Compound & Symmetry & Case & Theory & Remark & Result \\
\hline
MgCuAl4O8 & F-43m, cubic & uniaxial strain ε = +2% along [001] & MACE-MPA-0 (machine-learned potential) & - & energy relative to the unstrained structure 1.817 meV atom⁻¹; longitudinal stress in uniaxial tension (+) or compression (−) 3.026 GPa \\
tetragonal perovskite BaTiO3 & - & uniaxial strain ε = +1% along [100] & rigid-ion Morse (force field) & doubtful & energy relative to the unstrained structure 0.512 meV atom⁻¹; longitudinal stress in uniaxial tension (+) or compression (−) 1.271 GPa \\
Ge3Si & P-4m2, tetragonal & biaxially strained by -3% in the (100) plane & PET-MAD-S 1.6 (machine-learned potential) & - & energy relative to the unstrained structure 19.28 meV atom⁻¹; average in-plane normal stress (+ tensile, − compressive) -4.812 GPa \\
NaI & Fm-3m, cubic & biaxially strained by +1% in the (111) plane & PET-OMAD-S+D3(BJ) (machine-learned potential) & - & energy relative to the unstrained structure 0.504 meV atom⁻¹; average in-plane normal stress (+ tensile, − compressive) 0.269 GPa \\
InGa2As2Sb & Imm2 & +2% biaxial strain in the (001) plane & PET-OMat-S (machine-learned potential) & - & energy relative to the unstrained structure 5.063 meV atom⁻¹; average in-plane normal stress (+ tensile, − compressive) 1.455 GPa \\
NiFe & R-3m & +1% uniaxial strain along [0001], other dimensions held & MACE-MPA-0 (machine-learned potential) & - & energy relative to the unstrained structure 1.250 meV atom⁻¹; longitudinal stress in uniaxial tension (+) or compression (−) 3.465 GPa \\
trigonal Se & - & biaxially strained by +1.6% in the (10-10) plane & PET-OMat-S+D3(BJ) (machine-learned potential) & - & energy relative to the unstrained structure 2.078 meV atom⁻¹; average in-plane normal stress (+ tensile, − compressive) 0.763 GPa \\
SiO2 & C2, monoclinic & uniaxial strain ε = -1% along [010] & non-SCC DFTB (tight binding) & - & energy relative to the unstrained structure 0.387 meV atom⁻¹; longitudinal stress in uniaxial tension (+) or compression (−) -0.760 GPa \\
CsCl-type RuSi & Pm-3m & -3% uniaxial strain along [110], other dimensions held & PBE & - & energy relative to the unstrained structure 14.39 meV atom⁻¹; longitudinal stress in uniaxial tension (+) or compression (−) -12.69 GPa \\
W2MoGeSi5 & Cm, monoclinic & biaxially strained by -0.75% in the (001) plane & PET-OMAD-S (machine-learned potential) & - & energy relative to the unstrained structure 2.254 meV atom⁻¹; average in-plane normal stress (+ tensile, − compressive) -3.591 GPa \\
Mn2CoNi & Pmmm & +0.75% biaxial strain in the (100) plane & MEAM (force field) & - & energy relative to the unstrained structure 1.123 meV atom⁻¹; average in-plane normal stress (+ tensile, − compressive) 2.053 GPa \\
HfTiN2 & P-6m2 & -2% biaxial strain in the (11-20) plane & MACE-MPA-0 (machine-learned potential) & - & energy relative to the unstrained structure 15.95 meV atom⁻¹; average in-plane normal stress (+ tensile, − compressive) -12.41 GPa \\